Task: estimate the DFT (PBEsol) result for a neutral Al vacancy (VAl) (site 3 of 3) in rhombohedral InAl3O6 (space group R3) (supercell of 40 atoms).
Answer: net spin moment of the cell 3 μB and largest spin moment on one atom 0.318 μB

Task: estimate the optB88-vdW result for a neutral Li antisite on the Ta site (LiTa) in ferroelectric lithium tantalate (supercell of 40 atoms).
Answer: net spin moment of the cell 4 μB and largest spin moment on one atom 0.863 μB

Q: What does DFT (PBE) give for a neutral Ge vacancy (VGe) in monoclinic GeSi2N4 (space group Cc) (supercell of 28 atoms)?
A: The net spin moment of the cell is 4 μB and the largest spin moment on one atom is 0.610 μB.

Task: estimate the DFT (PBEsol) result for a neutral N vacancy (VN) in α-gallium(III) nitride (supercell of 36 atoms) (remark: doubtful).
Answer: net spin moment of the cell 0.411 μB and largest spin moment on one atom 0.034 μB

Task: estimate the DFT (PBEsol) result for Ge substituting for Ga (site 1 of 4) in a sheet of In2Ga4SeS5 (1 in 12) (remark: doubtful).
Answer: net spin moment of the cell 0.500 μB and largest spin moment on one atom 0.104 μB

Task: estimate the r2SCAN meta-GGA result for a neutral Ni vacancy (VNi) in layered perovskite potassium tetrafluoronickelate (supercell of 28 atoms).
Answer: net spin moment of the cell 0.000 μB and largest spin moment on one atom 1.719 μB

Q: What does DFT (PBEsol) give for a neutral K vacancy (10-fold site) in K4ZnAs2 (space group R-3m) (28-atom cell) (remark: doubtful)?
A: The net spin moment of the cell is 0.999 μB.

Task: estimate the DFT (PBE) result for a neutral As vacancy in In2Al2P3As (space group P1) (under +0.5% of biaxial strain in the (001) plane (on the ordered crystal's own axes), 32-atom cell).
Answer: net spin moment of the cell 0.997 μB and largest spin moment on one atom 0.152 μB

Q: What does DFT (PBE) give for a Br atom occupying a Te lattice site (BrTe) (next to 2 Mo and 1 W) in a sheet of WMoTe4 (6.25% Br substitution) (remark: doubtful)?
A: The net spin moment of the cell is 0.339 μB and the largest spin moment on one atom is 0.090 μB.

Task: estimate the revPBE result for a P atom occupying a Si lattice site (PSi) (site 4 of 8) in trigonal SnGe3Si8 (space group P3m1) (sublattice concentration 1/24) (remark: doubtful).
Answer: net spin moment of the cell 0.298 μB and largest spin moment on one atom 0.008 μB

Q: What does r2SCAN+D3(BJ) give for a Si atom occupying a Ga lattice site (SiGa) (site 5 of 8) in trigonal Ga8Se5S3 (space group P3m1) (4.17% Si substitution) (remark: doubtful)?
A: The net spin moment of the cell is 0.000 μB and the largest spin moment on one atom is 0.000 μB.

Q: What does DFT (PBEsol) give for a neutral Y vacancy (VY) (site 2 of 2) in monoclinic Y2TaNbO8 (space group C2) (supercell of 24 atoms) (remark: doubtful: the moment doesn't fit the electron count, so bands are partly filled on this k-mesh)?
A: The net spin moment of the cell is 1.573 μB and the largest spin moment on one atom is 0.199 μB.

Task: estimate the r2SCAN+D4 result for a neutral H interstitial (H(i)) in trigonal selenium (supercell of 27 atoms) (remark: doubtful).
Answer: net spin moment of the cell 0.333 μB and largest spin moment on one atom 0.093 μB

Q: What does DFT-LDA give for a S atom occupying an I lattice site (SI) (site 2 of 3) in a sheet of Mg4I3Br5 (11.1% S substitution)?
A: The net spin moment of the cell is 1 μB and the largest spin moment on one atom is 0.372 μB.

Q: What does DFT (PBE) give for a Mg atom occupying a Ga lattice site (MgGa) (site 3 of 4) in triclinic Ag4Ga4S6TeSe (space group P1) (12.5% Mg substitution) (remark: doubtful: the moment doesn't fit the electron count, so bands are partly filled on this k-mesh)?
A: The net spin moment of the cell is 0.708 μB and the largest spin moment on one atom is 0.073 μB.

Task: estimate the PBE+D3(BJ) result for a neutral Bi vacancy (VBi) (site 3 of 4) in trigonal Bi2SbTe3 (space group P3m1) (supercell of 36 atoms).
Answer: net spin moment of the cell 0.999 μB and largest spin moment on one atom 0.090 μB

Task: estimate the r2SCAN meta-GGA result for a Ta atom occupying a Zr lattice site (TaZr) in monoclinic zirconium diselenide (space group P21/c) (12.5% Ta substitution).
Answer: net spin moment of the cell 1 μB and largest spin moment on one atom 0.604 μB

Q: What does r2SCANh give for a neutral Sb vacancy (VSb) (site 3 of 3) in monoclinic BiSb3Se2Te4 (space group Cm) (supercell of 30 atoms)?
A: The net spin moment of the cell is 1 μB and the largest spin moment on one atom is 0.073 μB.

Task: estimate the DFT (PBE) result for a neutral Ti vacancy (VTi) in orthorhombic BST50 (space group Imm2) (supercell of 30 atoms).
Answer: net spin moment of the cell 3.997 μB and largest spin moment on one atom 0.394 μB

Q: What does r2SCAN+D3(BJ) give for an As atom occupying a Se lattice site (AsSe) in orthorhombic SiSeS (space group Pban) (sublattice concentration 1/16)?
A: The net spin moment of the cell is 1 μB and the largest spin moment on one atom is 0.288 μB.

Task: estimate the TPSS result for a neutral Na vacancy (VNa) in tetragonal sodium hydrogen difluoride (space group I4/mcm) (supercell of 32 atoms).
Answer: net spin moment of the cell 1 μB and largest spin moment on one atom 0.087 μB

Task: estimate the BLYP result for Cl substituting for S (site 2 of 2) in SnPtS2Se2 (space group P3m1) (1 in 8) (remark: doubtful).
Answer: net spin moment of the cell 0.123 μB and largest spin moment on one atom 0.011 μB

Task: estimate the DFT (PBE) result for a neutral Sc vacancy (VSc) (5-fold site) in rhombohedral Sc2ZnO4 (space group R3m) (supercell of 28 atoms).
Answer: net spin moment of the cell 3.002 μB and largest spin moment on one atom 0.340 μB

Task: estimate the r2SCAN meta-GGA result for a neutral Ti vacancy (VTi) in orthorhombic strontium orthotitanate (space group Immm) (-0.75% biaxial strain in the (100) plane, 35-atom supercell).
Answer: net spin moment of the cell 4 μB and largest spin moment on one atom 0.804 μB